Calculated properties

formula; space group; case; theory; remark; result
CaF2; Fm-3m; interstitial O; DD-RSH-CAM; "a lower state may be missing; the carriers may be the host's own; a charge may not be stable; this method missed its lab check"; highest stable charge 2 e
scission of surface-bound CH3CH(CH3)NCHCHNC(CH2)CH3 into surface-bound CH3CH(CH3)NCHCHN and CH3CCH2 on the Ni/Si termination of NiSi(111); -; -; RPBE//rev-vdW-DF2; not checked against measurements; reaction energy (each species adsorbed separately) -0.45 eV
indium-doped HfO2 in the polar Pca2_1 phase, In on 6.25% of cation sites with compensating V_O on 1.56% of O sites; -; (001)-oriented film, ε = -2% (biaxial), one Hf30In2O63 special quasirandom structure, monodomain, x1 along the long cell axis, x3 along P referenced to fluorite; DFT-PBEsol; not checked against measurements; "elastic constant C44 88 GPa; elastic constant C55 93 GPa; elastic constant C66 133 GPa"
adsorbate-free (100) surface of Si0.5Ge0.5 with p(2×2)-ordered tilted dimers; -; "C atom (in C2H6N; bonded to 3 H and N; one of 2 alike) of reacted SiMe2(NMe2)2 (split into C4H12NSi (on Ge and Si) and C2H6N (on Si)), adsorbate coverage of 0.82 per nm²"; PBEsol ΔSCF on r2SCAN+rVV10 geometries; "not checked against measurements; one random arrangement of the alloy; other products may be lower"; core-level C 1s binding-energy shift (relative to C bonded to 3 H and N in gaseous SiMe2(NMe2)2) -0.71 eV